Simulation summary

rock-salt TiN (space group Fm-3m), +1.2% biaxial strain in the (111) plane / PBEsol / electronic density of states near the Fermi level (within about 0.2 eV) 0.412 states/eV per atom / ⟨v$_F$⟩ 7.130 10⁵ m/s / Drude ħω_p (rms average over x, y and z) 7.804 eV / bare in-plane plasma frequency ω$_p$,ab 7.748 eV / Drude plasma frequency for light polarized along c 7.916 eV / direction-averaged ρλ 6.013 10⁻¹⁶ Ω m²; vs experiment: unstrained TiN (Fm-3m): plasma energy 7 eV
MoZn2Ga (space group P4/mmm) / vdW-DF2 / electronic density of states near the Fermi level (within about 0.2 eV) 0.745 states/eV per atom / ⟨v$_F$⟩ 3.057 10⁵ m/s / Hill shear modulus 36.34 GPa / VRH Young's modulus 97.23 GPa / elastic modulus C$_{11}$ 130.6 GPa / elastic modulus C$_{12}$ 104.5 GPa
TiCu3 (space group Fm-3m), on the lattice of VCu3 / HSE06 / electronic density of states near the Fermi level (within about 0.2 eV) 0.583 states/eV per atom / ⟨v$_F$⟩ 4.201 10⁵ m/s
Ti3In (space group Pm-3n) / PBEsol / electronic density of states near the Fermi level (within about 0.2 eV) 1.286 states/eV per atom
AgCuIn (space group I4mm, No. 107) / PBEsol / electronic density of states near the Fermi level (within about 0.2 eV) 0.251 states/eV per atom / ⟨v$_F$⟩ 11.78 10⁵ m/s
Mn6InGaC2 (space group Fm-3m), +2% uniaxial strain along [001] / HISS / electronic density of states near the Fermi level (within about 0.2 eV) 0.123 states/eV per atom / near-E$_F$ spin polarization 75.26 % / largest local magnetic moment (spin contribution) 4.048 Bohr magnetons / energy difference ΔE with respect to the unstrained lattice 3.459 meV per atom / σ$_{uniaxial}$ (tensile > 0) 3.552 GPa
Ca$_3$Zn (space group Pm$\bar{3}$m, No. 221) / HISS / electronic density of states near the Fermi level (within about 0.2 eV) 0.762 states/eV per atom
ZrWIr6 (space group P4/mmm) / r²SCAN / electronic density of states near the Fermi level (within about 0.2 eV) 0.344 states/eV per atom
Cr$_3$S$_2$ (space group I4/mmm, No. 139) / HSE06+D3(BJ) / electronic density of states near the Fermi level (within about 0.2 eV) 0.511 states/eV per atom / Hill shear modulus 46.53 GPa / VRH Young's modulus 122.7 GPa / elastic modulus C$_{11}$ 384.9 GPa / elastic modulus C$_{12}$ 84.45 GPa / elastic modulus C$_{13}$ 30.12 GPa
WTi$_2$Si$_6$ (space group C222, No. 21) / LDA / electronic density of states near the Fermi level (within about 0.2 eV) 0.282 states/eV per atom
CuAuZnGeTe$_4$ (space group I$\bar{4}$, No. 82) / PBEsol+D3(BJ) / electronic density of states near the Fermi level (within about 0.2 eV) 0.108 states/eV per atom
Nb3Au2 (space group I4/mmm), -1.5% uniaxial strain along [100] / PBEsol / electronic density of states near the Fermi level (within about 0.2 eV) 0.676 states/eV per atom / energy difference ΔE with respect to the unstrained lattice 1.833 meV per atom / σ$_{uniaxial}$ (tensile > 0) -2.028 GPa
beta-Ta2H (space group C222) / vdW-DF-cx / electronic density of states near the Fermi level (within about 0.2 eV) 0.505 states/eV per atom / ⟨v$_F$⟩ 5.382 10⁵ m/s / Drude ħω_p (rms average over x, y and z) 6.057 eV / direction-averaged ρλ 8.731 10⁻¹⁶ Ω m²
RuCu$_2$ (space group Immm, No. 71) / WC / electronic density of states near the Fermi level (within about 0.2 eV) 1.018 states/eV per atom / ⟨v$_F$⟩ 3.691 10⁵ m/s / Drude ħω_p (rms average over x, y and z) 6.345 eV / direction-averaged ρλ 5.850 10⁻¹⁶ Ω m²
Mg$_4$IrCu (space group I422, No. 97), at 2.5 GPa / r²SCAN / electronic density of states near the Fermi level (within about 0.2 eV) 0.201 states/eV per atom
V2TaNbC4 (space group Pmmm) / HSE06 / electronic density of states near the Fermi level (within about 0.2 eV) 0.366 states/eV per atom
ScZr$_2$MgN (space group P4/mmm, No. 123) / r2SCAN+D3(BJ)+SOC / electronic density of states near the Fermi level (within about 0.2 eV) 0.436 states/eV per atom
Ni$_2$Ga$_2$Al (space group P$\bar{3}$m1, No. 164), +0.5% biaxial strain in the (0001) plane / HSE06 / electronic density of states near the Fermi level (within about 0.2 eV) 0.216 states/eV per atom / energy difference ΔE with respect to the unstrained lattice 0.679 meV per atom / average in-plane stress (σ$_{xx}$ + σ$_{yy}$)/2 (tensile > 0) 1.474 GPa
CaPt$_2$SiGe (space group I4mm, No. 107) / HISS / electronic density of states near the Fermi level (within about 0.2 eV) 0.389 states/eV per atom
As$_3$BN$_4$ (space group P$\bar{4}$3m, No. 215) / r²SCAN / electronic density of states near the Fermi level (within about 0.2 eV) 0.524 states/eV per atom
CaNiN (space group P4$_2$/mmc, No. 131) / PBEsol / electronic density of states near the Fermi level (within about 0.2 eV) 0.457 states/eV per atom / Drude ħω_p (rms average over x, y and z) 3.994 eV / bare in-plane plasma frequency ω$_p$,ab 4.846 eV / direction-averaged ρλ 14.00 10⁻¹⁶ Ω m² / bulk resistivity × MFP, basal plane 9.505 10⁻¹⁶ Ω m²
NbWB2 (space group Pmc21) / r2SCAN+SOC / electronic density of states near the Fermi level (within about 0.2 eV) 0.348 states/eV per atom
CuAu-type NbIr, -0.8% biaxial strain in the (110) plane / r2SCAN+SOC / electronic density of states near the Fermi level (within about 0.2 eV) 0.769 states/eV per atom / ⟨v$_F$⟩ 6.205 10⁵ m/s
Au$_3$Zn$_2$Al (space group Cmmm, No. 65), at 7.5 GPa / TASK / electronic density of states near the Fermi level (within about 0.2 eV) 0.201 states/eV per atom